First-principles data

gas-phase reaction Se(SiMe3)2 → Se(SiMe3) + SiMe3; a collision-limit estimate on ωB97M-V//PBE0-D3(BJ) (remark: not checked against measurements); log10 of the upper limit to the high-pressure-limit rate constant (s⁻¹) at 200 °C: -18.7; log10 of the upper limit to the high-pressure-limit rate constant (s⁻¹) at 300 °C: -12.0; log10 of the upper limit to the high-pressure-limit rate constant (s⁻¹) at 400 °C: -7.3
amorphous multicomponent oxide with In, Ga and Zn cations in a mole ratio of 3:1:2, mean spectrum of 8 random O atoms, defect-free, melt-quenched sample 3, broadened by 1 eV, energy scale aligned to the experimental peak of ZnO; r2SCAN with half a core hole (remark: such values missed their lab check; a learned potential made the glass); E_onset (O K-edge, σ = 0.25 Mb): 531.74 eV; E_centroid (O K-edge XAS, 528–548 eV): 538.67 eV; O K-edge NEXAFS peak position (1st of 2): 533.8 eV; O K-edge XAS peak position (peak 2 of 2): 538.0 eV
restructured a-HfO2 with F after adsorption of 0.8 HF molecules per nm², simulation cell with a 1.20 nm² cross-section parallel to the surface; r2SCAN+rVV10 (remark: from a provisional projection; one patch of a glass that a learned potential made); mean H-O ICOHP for added H bonded to 1 O: -9.46 eV; average H–O ICOBI of added H atoms coordinated to 1 O: 0.79
InGaZnO4 (amorphous, quench rate = 270 K/ps), 96 O atoms, melt-quench model no. 2, without defects; r2SCAN meta-GGA (remark: such values missed their lab check; a learned potential made the glass); avg. ¹⁷O QCC magnitude (C_Q, all sites): 4.04 MHz; average magnitude of C_Q(¹⁷O) for the 57 O atoms bonded to 3 metals: 4.76 MHz; average magnitude of C_Q(¹⁷O) for the 39 O atoms bonded to 4 metals: 2.97 MHz
an adatom of Bi on free-standing monolayer 2H-WSe2; r2SCAN+rVV10 (remark: the carrier is lower when delocalised; such values missed their lab check); charge-state transition level (0/-1) referenced to the VBM: 2.07 eV; charge-state transition level (0/-1) under the CBM: -0.36 eV; CTL (0/-1) w.r.t. vacuum: -3.28 eV
aqueous conversion of [Ag(C2O4)(H2O)2]⁻ (roughly tetrahedral, singlet, ligand bound by 2 carboxyl O) to [Ag(C2O4)(H2O)]⁻ (T-shaped, singlet, ligand bound by 2 carboxyl O), balanced by liquid water; ligand, in any protonation state: oxalate; r2SCAN-D4/SMD//B3LYP-D4 with no outer waters (remark: not checked against measurements); standard Gibbs free energy change at 25 °C: 2.1 kJ mol⁻¹
isolated system of one neutral silver atom and one neutral hafnium atom, lowest-lying state found, unrestricted orbitals; scalar-relativistic r2SCAN; net unpaired electron count at an internuclear distance of 0.9 Å: 3; net unpaired electron count at an internuclear distance of 1 Å: 3; net unpaired electron count at an internuclear distance of 1.1 Å: 3; net unpaired electron count at an internuclear distance of 1.2 Å: 3; net unpaired electron count at an internuclear distance of 1.3 Å: 3; net unpaired electron count at an internuclear distance of 1.4 Å: 3
ionization equilibrium C5H8O2 ⇌ H⁺ + C5H7O2⁻ (aqueous), ligand, in any protonation state: acetylacetonate; PBE0-D3(BJ)/SMD//B3LYP-D4 with no outer waters and a literature proton hydration energy (remark: the same calculation in ωB97M-V/SMD missed its lab check; the method's mean absolute error on like measurements is 3.8 log units); negative base-10 logarithm of the acid dissociation constant at 25 °C: 13.2
CCCH2CHCHCCH2CH ring adsorbed on Rh(211); rev-vdW-DF2 (remark: this method missed its lab check); formation energy (reference species: CH4(g), H2(g)): 7.67 eV
decomposition of surface-bound CH2C(CH)OH to surface-bound CHC(CH)OH and hydrogen adatom on Ni(111); rev-vdW-DF2; stretched C-H bond length in the TS geometry (bond breaking): 1.69 Å; TS imaginary mode frequency with a frozen slab (absolute value): 840 cm⁻¹; net charge on the adsorbate at the saddle point (Bader partitioning): -0.62 e; ZPE(TS) − ZPE(reactant state): -0.13 eV
[Mo(NO3)(H2O)5]2+ (solvent: water), octahedral, quartet, ligand bound by 1 O; ligand, in any protonation state: nitrate; B3LYP-D4/C-PCM with no outer waters; Mo-O(ligand) coordination bond length: 2.098 Å; shortest Mo–OH2 bond length: 2.126 Å; maximum Mo–O distance to coordinated water: 2.142 Å
PF3 adsorbed on Al-terminated RuAl(100) precovered with 7.4 Al per nm², 1.07 nm² cell; RPBE//rev-vdW-DF2 (remark: the same calculation in rev-vdW-DF2 missed its lab check on clean surfaces; an adsorbate has partly split; an adsorbed state may be short-lived); change in adsorbate binding energy from the clean surface (positive = weakened, negative = strengthened): 1.20 eV
amorphous multicomponent oxide with In, Ga and Zn cations in a mole ratio of 1:1:4, O atom (bonded to 1 Ga and 3 Zn; 2.81 Å from the defect) at interstitial H (charge -1; as a hydroxyl; nearest metals Ga at 2.4 Å, Zn at 2.5 Å, Zn at 2.6 Å, Ga at 2.8 Å and Ga at 3.0 Å); r2SCAN meta-GGA (remark: such values missed their lab check; a learned potential made the glass; it may ionize in a larger cell; metals trap two of the electrons, and in HSE06 such forms are almost never as stable as charge +1); ¹⁷O quadrupolar coupling constant C_Q: 2.35 MHz; asymmetry parameter η of the electric field gradient tensor: 0.79
zinc blende indium monoarsenide [F-43m], interstitial Au (Au_i), using elemental reference phases for the atomic chemical potentials; r2SCAN+rVV10 with HSE06 band edges (remark: a lower state may be missing; not checked against measurements); defect formation enthalpy with the Fermi energy at midgap: 1.28 eV; most stable charge state with the Fermi level at midgap: 1 e
I-atom loss on electron ionization of gaseous SeI4 (products: SeI3⁺ + I + 2 e⁻); PBE0-D3(BJ)//ωB97X-D3(BJ) (remark: not checked against measurements); reaction threshold energy from thermochemistry at 0 K: 8.32 eV
tetragonal ZrO2:Y,Ta (P42/nmc, 3.12% Y and 3.12% Ta relative to all cations), relaxed lattice parameters and positions (zero stress), one Zr30YTaO64 SQS, no configurational averaging; r2SCAN+rVV10; Y effective coordination number: 7.7; mean bond length at Y sites: 2.297 Å; Zr effective coordination number: 6.7; mean bond length at Zr sites: 2.155 Å; Ta effective coordination number: 4.4; mean bond length at Ta sites: 1.937 Å
a shorted capacitor of polar (Pca21) ZrO2 (001) between WSi2(110) electrodes, 8 cation planes thick, tetragonal WSi2 strained to fit the film, abrupt single-domain model, polarization counted from cubic fluorite; r2SCAN+rVV10 (remark: not checked against measurements; the electrode is strained by up to 7.2%); polarization along the film normal for the mid-film structure at zero electric field, with respect to cubic fluorite: 65.3 μC/cm²; D at the film center: 67.2 μC/cm²; ε_zz at the film center (relative to bulk at the same in-plane lattice): -0.6 %
Mo substituting for one Co atom at a depth of 0.7 Å in Si-terminated CoSi2(111); rev-vdW-DF2; perpendicular height of molybdenum measured from the outermost atoms of the clean surface: -0.38 Å; Mo displacement from the ideal lattice site: 0.31 Å; r(Mo–nearest Si): 2.53 Å; partial charge on Mo from Bader analysis: 0.15 e; maximum host-atom displacement: 0.50 Å
pristine TiN (100) facet, N atom (bonded to 2 C) of intact adsorbed 1,2,4-triazole, at a coverage of 0.86/nm²; r2SCAN on r2SCAN+rVV10 geometries; ground-state Bader charge of N: -1.25 e
a shorted capacitor of wurtzite AlN (0001) between N-ended MoN(0001) electrodes, 8 cation planes thick, NiAs-type MoN strained to fit the film, abrupt single-domain model; TASK on r2SCAN+rVV10 geometries (remark: not checked against measurements; an electrode reconstructed); electric field in the film perpendicular to the interfaces (positive in the polarisation direction): 5.2 MV/cm
Ir(111) (clean surface), surface Ir atom (bonded to 9 Ir, and to C of the adsorbate; 0.1 Å above the adsorbate-free surface's top heavy atom; one of 3 alike) beside the adsorbed product of the step Pt(MeCp)Me3 → C9H15Pt* + H* (Pt(MeCp)Me3 dissociates at a C-H bond of the ring's methyl), at a coverage of 0.98/nm²; r2SCAN on r2SCAN+rVV10 geometries (remark: the product may have lower forms); ground-state Bader charge of Ir: 0.07 e; QTAIM charge of Ir in the presence of the core hole, including the hole's charge: -0.11 e
AlCl3 adsorbed on α-quartz SiO2(0001) with 9.7 F per nm², coverage 0.70 per nm², intact; RPBE-D3//r2SCAN+rVV10 (remark: not checked against measurements); binding energy relative to ½ Al2Cl6 (negative = more stable than ½ Al2Cl6): 0.13 eV
Si0.5Ge0.5(100)-(2×1), with one H on each dimer atom, then modified (added HF: 1.6 per nm²), recoil ejection of F from the surface, kick along the outward normal to the F atom, which has 1 F-Si bond to the surface and lies 0.23 Å below the highest atom, 1.22 nm² cell at 0 K, one trajectory after a recoil of 7.8 eV; r2SCAN molecular dynamics; instantaneous restoring force experienced by F at time 6.25 fs: 3.70 eV/Å; instantaneous restoring force experienced by F at time 13.4 fs: 3.22 eV/Å; instantaneous restoring force experienced by F at time 20.38 fs: 2.61 eV/Å; instantaneous restoring force experienced by F at time 30.88 fs: 1.92 eV/Å; instantaneous restoring force experienced by F at time 42.88 fs: 0.94 eV/Å; instantaneous restoring force experienced by F at time 56.38 fs: 0.51 eV/Å
interstitial O in a stack of monoclinic HfO2(001) between Ti3AlC(001) electrodes, 1.9 Å from the electrode's outer plane at interface 1, 7.5×10¹³ per cm²; r2SCAN meta-GGA (remark: one site in one model; not checked against measurements); formation energy with E_F at the electrode Fermi level, relative to O2 molecules: -5.59 eV